DFT results

F₂/H/Si₀.₅Ge₀.₅(100)-(2×1) with 1 ML H, i.e. one H per surface dimer atom (coverage 0.82 per nm², reacted: split into 2 × F (on Si), 1 F-F bond opened) was studied in rev-vdW-DF2//r²SCAN+rVV10 (remark: not checked against measurements; one random arrangement of the alloy), where its reactive adsorption energy from the gas (negative if exothermic) equals -7.73 eV.